Simulation summary

Crystal, Space group, Case, Method, Remark, Result
rock-salt MgO, -, "vacancy-mediated sulfur diffusion on the oxygen sublattice, path: the lowest for long-range travel, charge +2", r2SCAN, not checked against measurements, "migration energy 2.49 eV; migration volume (positive if pressure raises the barrier) 6.4 Å³; rate of change of the diffusion barrier with equibiaxial tensile strain in the (001) plane, lowest value over orientations -102 meV/%; rate of change of the diffusion barrier with equibiaxial tensile strain in the (001) plane, highest value over orientations -88 meV/%; min. dE_m/dε over orientations (uniaxial stress ∥ [110], tensile ε > 0) -144 meV/%; upper limit over orientations of the slope of hopping barrier versus tensile strain, uniaxial loading along [110] 48 meV/%"
gas-phase oxidative-addition pathway from RhCl(CO)2 + HBr to RhHBrCl(CO)2, -, -, CCSD(T)//ωB97X-D3(BJ), "the same calculation in ωB97M-V missed its lab check on activation energies; its basis overbinds saddles with such heavy atoms, so the barrier is probably too low", 298 K activation enthalpy for the singlet channel measured from the separated-reactant asymptote -38.9 kJ/mol
cubic InP, #216, "substitutional manganese impurity at the indium site (MnIn), charge -1, spin 5/2, about Td symmetry, nucleus: In with 4 P at 2.54 to 2.57 Å, 4.14 Å from the atom with the most spin, mean of 12 alike", PBEsol on HSE06 geometries, -, integrated spin magnetization in the atom's Voronoi volume 0.016 electrons
surface dissociation step CH2CCH* + * → CHCCH* + H* on Hf/N-terminated HfN(100), -, -, harmonic transition-state theory on rev-vdW-DF2, this method missed its lab check on barriers, "log10 of the rate constant of the forward reaction in s⁻¹ at 200 °C 1.1; log10 of the rate constant of the forward reaction in s⁻¹ at 300 °C 3.2; log10 of the rate constant of the forward reaction in s⁻¹ at 400 °C 4.6; log₁₀(k_−1/s⁻¹), reverse step, per site with θ = 1 for each reacting adsorbate, T = 300 °C 4.1"
bare diamond(100) with an (2×1) reconstruction of symmetric dimers, -, "C atom (in C5H7O2; bonded to O and 2 C, and to C of the surface) of reacted acetylacetone (enol) (split into C5H7O2 (on C) and H (on C)), θ = 0.99 nm⁻²", r²SCAN ΔSCF on r²SCAN+rVV10 geometries, other products may be lower, "C 1s core ionization energy (relative to the vacuum level of the surface with no adsorbate, calibrated using one experimental peak) 291.91 eV; C 1s core-level shift with respect to the substrate line 0.96 eV; C 1s initial-state shift vs. the substrate line 0.57 eV; final-state contribution to the C 1s core-level shift relative to the substrate peak 0.39 eV"
zero-bias junction of FE ZrO2(001) (Pca2_1) with Ti-terminated TiN(111) on both sides, -, "8 cation planes thick, rock-salt TiN strained to fit the film, abrupt single-domain model, polarization counted from cubic fluorite, with 1/2 O added and 1/2 H added for each outermost cation at its top interface, polarized away from the top interface, planes counted from the interface that the polarization points away from", r²SCAN+rVV10, not checked against measurements, local cation–anion polar displacement normal to the interface at cation plane 1 0.24 Å; local cation–anion polar displacement normal to the interface at cation plane 2 0.24 Å; local cation–anion polar displacement normal to the interface at cation plane 3 0.26 Å; local cation–anion polar displacement normal to the interface at cation plane 4 0.26 Å; local cation–anion polar displacement normal to the interface at cation plane 5 0.26 Å; local cation–anion polar displacement normal to the interface at cation plane 6 0.25 Å
Ga7AlAs8, F-43m, "Hf on Al's site, an ordered alloy", r²SCAN with HSE06 band edges, this method missed its lab check on levels, zero-phonon line energy E_ZPL for capture of a hole by the defect with charge 0 1.32 eV; structural relaxation energy after a defect of charge 0 captures a hole 0.08 eV; emission bandwidth at 300 K for hole capture by a center of charge 0 0.15 eV
reaction Co(tmeda)Cl2* → Co(CH3N(CH3)CH2CHN(CH3)CH3)Cl2* + H* on Si-terminated CoSi2(111) precovered with 8.1 H per nm², -, "1.49 nm² cell, tmeda: tetramethylethylenediamine", harmonic transition-state theory on r²SCAN+rVV10//rev-vdW-DF2, "the same calculation in rev-vdW-DF2 missed its lab check on clean surfaces' barriers; the layer has a lower arrangement that the search missed; the barrier may be too low, as DFT didn't follow the whole path; may be too fast, as any rise to the separated fragments isn't counted", "log10(sr) at 300 °C, with sr the reactive sticking coefficient without blocking by the layer -3.5"
2H-WSe2, -, "rhenium–hydrogen complex (Re(W)–H(i)), 2H polytype, at the measured lattice, charge +1, C2v symmetry, local vibrational mode: the 2nd highest of 3", r2SCAN, -, harmonic frequency shift on replacing the defect's hydrogen with deuterium -329.8 cm-1; ratio of harmonic wavenumbers before and after replacing the H atom in the defect with deuterium 1.409
"HfS2, P-3m1 phase, with 2.08% of Hf replaced by Ta (3.1 × 10^20 cm^-3)", -, "neutral dopants periodically arranged in the layered bulk, cell fixed to the undoped r2SCAN+rVV10 one, spin-orbit interaction omitted", TASK on r²SCAN+rVV10 geometries, not checked against measurements, shift of the lowest majority-spin component of the split CBM relative to the undoped CBM -0.113 eV; majority-spin spectral weight of the lowest CBM sublevel 37 %; dopant-induced energy shift of the second-lowest level arising from conduction-band-edge splitting in the majority-spin channel 0.049 eV; spectral weight of the second-lowest CBM-derived level (majority spin) 50 %
monolayer MoS2 decorated with Cl at 8.6 per nm², -, "recoil ejection of MoCl5 from the surface, 1.40 nm² cell, 0 K, initial velocity along the outward normal given to the whole MoCl5 unit, which is anchored by 1 Mo-S bond and whose Mo sits 1.66 Å below the top atom", r2SCAN, -, "Mo–S bond length to the surface before the recoil 2.49 Å; mean Mo–Cl bond distance within the group prior to the kick 2.33 Å; sum of Bader charges over the group's atoms prior to recoil -0.20 e; q(Mo) of the kicked atom (Bader partitioning, before recoil) 1.83 e; average Bader charge on the bonded S neighbours prior to recoil -0.21 e"
surface reaction NH3(ads) + I(ads) → NH2(ads) + HI(ads) on Mo(110) bearing 6.2 preadsorbed I per nm², -, cell cross-section 1.12 nm^2, optB88-vdW//rev-vdW-DF2, not checked against measurements, "energy change of the surface reaction, each species adsorbed on its own 1.58 eV"
reaction Cu(dmap)2* → Cu(dmap)* + dmap* on Al-terminated θ-CuAl2(001) precovered with 2.7 C2H5 per nm², -, "1.83 nm² cell, dmap: 1-dimethylamino-2-propoxide", r²SCAN+rVV10//rev-vdW-DF2, the same calculation in rev-vdW-DF2 missed its lab check on clean surfaces' barriers; the surface itself rearranges; an adsorbed state may be short-lived; the saddle has no imaginary mode on a rigid slab, energy barrier for the surface reaction from the adsorbed initial state 0.05 eV
α-cristobalite SiO2(101) with 4.9 single Si-OH groups per nm², -, "reaction O-Cu(acac)* + H2 → O-CuH* + Hacac (co-reactant's ligand exchange; following O-H* + Cu(acac)2 → O-Cu(acac)* + Hacac; the grafted Cu is bonded to one O of the surface), periodic surface cell, 1.63 nm²", r²SCAN+rVV10, -, "change in activation energy on including ZPE, with the adsorbed state as the initial state 0.07 eV; ΔZPE of the transition state relative to the separated reactants 0.13 eV; zero-point vibrational contribution to ΔE_ads in the pre-reaction state 0.06 eV; ΔZPE of reaction (separated reactants → separated products) 0.15 eV"
4H-SiC, P63mc, "S on C's site next to Ti on Si's site, 4H polytype, charge +1, spin 1/2, on the quasi-cubic site of C and the quasi-cubic site of Si, about Cs symmetry, nucleus: Ti with 4 C at 1.97 to 2.40 Å, 1 S at 2.39 Å and 1 Si at 2.64 Å, part of the defect and with the most spin", r²SCAN on HSE06 geometries, "transition-metal guests' couplings missed their lab check; not fully relaxed; the orbital term is left out, and may be large; in a test radical the isotropic part was over 25% off the all-electron value", ⁴⁷Ti anisotropic hyperfine coupling b (A∥ = a + 2b) 10.1 MHz
the reaction Co(iPr-dad)2* → Co(iPr-dad)* + iPr-dad* on Co/Si-terminated CoSi(100) precovered with 0.6 iPr-dad per nm², -, "1.56 nm² cell, iPr-dad: 1,4-diisopropyl-1,4-diazabutadiene", harmonic transition-state theory on r²SCAN+rVV10//rev-vdW-DF2, "the same calculation in rev-vdW-DF2 missed its lab check on clean surfaces' barriers; the energy of spin polarization is rev-vdW-DF2's; close to its periodic image, so may depend on the cell's size; a lower path may have been missed; only an estimate, as no saddle converged; the slab's lower magnetic state isn't used; may be too fast, as any rise to the separated fragments isn't counted; may be off by tenths of an eV, from the treatment of spin", log10 of the rate constant of the forward reaction in s⁻¹ at 200 °C -5.8; log10 of the rate constant of the forward reaction in s⁻¹ at 300 °C -2.7; log10 of the rate constant of the forward reaction in s⁻¹ at 400 °C -0.5
gaseous CoH2Cl, -, name: chlorodihydridocobalt, binary-encounter-Bethe (BEB) theory on G0W0 levels//ωB97X-D3(BJ), "not checked against measurements; a ground state's spin is unsure; a species has a lower, rearranged form", maximum total electron-impact ionization cross section 7.82 Å²; electron energy at the peak of the ionisation cross section 94 eV
oxygen vacancy near the SiO2/GaN(1-100) interface, -, "interface 1, 4.5 Å into a-SiO2, site CN = 2 (Si), εF at VBM of GaN, μ set by the O2 molecule", HSE06, one site in one model; not checked against measurements, "ΔEf, charge state +1 4.99 eV; ΔEf, charge state 0 5.36 eV"
bare GaAs(110), -, "surface Ga atom (bonded to 3 As, and to F of the adsorbate; 0.2 Å below the adsorbate-free surface's top heavy atom) beside reacted XeF2 (split into Xe (with no bond to the surface), F (on Ga) and F (on As)), coverage 0.74 per nm²", r²SCAN ΔSCF on r²SCAN+rVV10 geometries, "its lab check passed, but had no case like this; other products may be lower", Ga 2p3/2 core-level shift with respect to the substrate line -0.04 eV; Ga 2p3/2 initial-state shift vs. the substrate line -0.60 eV; final-state contribution to the Ga 2p3/2 core-level shift relative to the substrate peak 0.56 eV
formation of HCl and SiH(SiH3)(OSiH3)2 from HOCl and SiH(SiH3)2(OSiH3) in aqueous solution, -, "1 M in pure H2O, no dissociation, no explicit solvent waters", DLPNO-CCSD(T)/CBS//B3LYP-D4 plus ωB97M-V/SMD solvation, checked against only a few measurements, Gibbs free energy of reaction at 25 °C -446.6 kJ/mol
reaction Ti(CH3)Cl3* → Ti(CH2)Cl3* + H* on Al-terminated Al3Ti(110) precovered with 7.1 CH3 per nm², -, cell cross-section 1.4 nm^2, r²SCAN+rVV10//rev-vdW-DF2, "the same calculation in rev-vdW-DF2 missed its lab check on clean surfaces' barriers; an adsorbed state may be short-lived; the layer has a lower arrangement that the search missed; the layer rearranges into a higher form than its reference, and a lower one may exist; the search may have missed a lower arrangement of the layer; the layer is metastable; a lower path may have been missed", energy barrier for the surface reaction from the adsorbed initial state 1.97 eV
gaseous Mo(NH2O)(acac)2(OH), -, acac: acetylacetonate, PW6B95-D3(BJ)//ωB97X-D3(BJ), "the singlet is spin-contaminated, so the true gap may be twice this", ΔE(triplet → singlet) 10.6 kJ/mol
rhombohedral Bi2Se3, R-3m, interstitial Ti, r²SCAN+rVV10, -, Bader charge on Ti for defect charge state q = +4 1.75 e; Bader charge on Ti for defect charge state q = +3 1.61 e; Bader charge on Ti for defect charge state q = +2 1.45 e
pristine (110) facet of rutile-type TiO2, -, "N atom (in C2H6N; bonded to 2 C, and to Ti of the surface) of reacted Hf(NMe2)4 (split into C6H18HfN3 (on O and Ti) and C2H6N (on Ti)), θ = 0.87 nm⁻²", PBEsol ΔSCF on r²SCAN+rVV10 geometries, not checked against measurements; other products may be lower, N 1s XPS chemical shift vs. N bonded to 2 C and one Hf in gaseous tetrakis(dimethylamido)hafnium 0.68 eV
amorphous In-Ga-Zn-O (In:Ga:Zn = 10:1:1), -, "In atom (neighbours O at 2.08, 2.12, 2.13, 2.16 and 2.19 Å; nearest metal In at 3.07 Å; 2.2 Å from the defect) at an O vacancy (charge +1; the missing O was bonded to 2 In and 1 Ga; nearest metals In at 1.8 Å, In at 2.2 Å, Ga at 2.8 Å, In at 3.2 Å and In at 3.5 Å)", r2SCAN, not checked against measurements; a learned potential made the glass; it may ionize in a larger cell; this method's Ga and In couplings were 30 to 70% too small in two measured radicals; the isotropic part lacks core polarization; this form is never the stable one in HSE06, ¹¹⁵In Fermi contact hyperfine coupling 123 MHz; ¹¹⁵In HFCC (smallest-magnitude principal component) 111 MHz; ¹¹⁵In hyperfine coupling tensor principal component (intermediate in magnitude) 114 MHz; principal hyperfine parameter Aii of ¹¹⁵In (largest in magnitude) 146 MHz
the gas-phase dissociative ionization e⁻ + BCpMe2 → BMe2 + Cp⁺ + 2 e⁻, -, -, ωB97M-V//ωB97X-D3(BJ), not checked against measurements, 0 K thermochemical threshold energy 12.00 eV
amorphous In-Ga-Zn-O (In:Ga:Zn = 3:2:1), -, "O atom (bonded to 1 In and 2 Ga; 2.68 Å from the defect) at an O vacancy holding two H (charge 0; as two H on metals; the missing O was bonded to 2 In and 2 Ga; nearest metals Ga at 1.6 Å, Ga at 1.9 Å, In at 2.9 Å, In at 3.4 Å and In at 3.5 Å)", r2SCAN, such values missed their lab check; a learned potential made the glass; includes a lasting rearrangement of the glass, nuclear quadrupole coupling constant C_Q of ¹⁷O 4.48 MHz; η (EFG) 0.67
zinc-blende CdTe, #216, "substitutional osmium impurity at the cadmium site (OsCd), spin-polarized, total moment 2 μB at charge state 0 and 3 μB at charge state -1", DD-r²SCAN, the spin is unsure; a lower electronic state was found; such values missed their lab check, free-to-bound emission linewidth at 0 K (electron capture in charge state 0) 0.11 eV; emission bandwidth at 0 K for hole capture by a center of charge -1 0.11 eV
a-Si3N4 with 4.3 NH2/nm² and 4.3 NH/nm², -, "etch step (*N)SiF3 + HF(g) → *NH + SiF4(g) (HF breaking the last Si-N back bond, with a neighbouring group of the surface as the proton's relay; once the site has reacted with 2 HF), initial coordination shell of the reacting Si: 3 F at 1.58, 1.58 and 1.58 Å plus 1 N at 1.67 Å, scissile bond 1.67 Å, supercell area 1.16 nm²", transition-state theory on rev-vdW-DF2//r²SCAN+rVV10, "r2SCAN+rVV10 missed its lab check on barriers; a higher saddle may lie on the way; its edge-sharing tetrahedra may be unusually reactive; one patch of a glass that a learned potential made; one site of one small amorphous model; the surface is metastable, as it has a lower form", "base-10 logarithm of the reaction rate in s⁻¹ per unoccupied site, starting from the gaseous reactant at 1 Torr and 250 °C -11.8; base-10 logarithm of the reaction rate in s⁻¹ per unoccupied site, starting from the gaseous reactant at 1 Torr and 600 °C -6.0; base-10 log of the barrier-crossing rate constant (s⁻¹) at 25 °C, intermediate as initial state -25.8; base-10 log of the barrier-crossing rate constant (s⁻¹) at 250 °C, intermediate as initial state -9.1; base-10 log of the barrier-crossing rate constant (s⁻¹) at 600 °C, intermediate as initial state -0.2"
gaseous Ti(CH3S)Cl3, -, -, ωB97X-D3(BJ), -, μ 2.43 D
a-HfO2/a-SiO2 between TiN(001) electrodes with 1.7 extra O atoms per nm², -, Ti atom (bonded to 5 N at 2.05 to 2.25 Å and 1 Si at 2.87 Å; 1.9 Å from the defect's centre; in the electrode's outer plane against the amorphous SiO2) at an O vacancy (2.0 Å into the amorphous SiO2 from the electrode's outer plane) in a stack, LAK ΔSCF on r²SCAN geometries, "atoms' shifts narrowly missed their lab check; one small model of the interface; the stack has a lower, rebuilt form", ΔEB(Ti 2p) relative to the same atom in the defect-free system -0.54 eV
diamond cubic Si, #227, "interstitial silicon (Si(i)), spin-polarized, total moment 0 μB at charge state 0 and 1 μB at charge state -1", r²SCAN + one-dimensional multiphonon theory with HSE06 coupling, "one charge would lose its carrier to a band; such values missed their lab check badly, and real capture can be far faster", "direct NMP electron capture cross section, 300 K, charge state 0 1.6e-15 cm²"